DFT results

As3 Ga1 In4 Sb2(010) (space group No. 8), 4.4-Å-thick slab; N12-SX; ionisation energy 5.2 eV
Al2 Ga1 N3, slab model of the (010) surface, ~14 Å slab cut parallel to {110} of the cubic parent structure, with Sc occupying the outermost Al sites; HSEsol; ionisation energy 4.9 eV
RbCl2F (space group P4/mmm), (110) surface, 11.2 Å film; PBEsol; ionisation energy 6.1 eV
Br3 Cs1 Sr1(11-20) (space group No. 161), 4.2-Å-thick slab; r2SCAN; ionisation energy 6.5 eV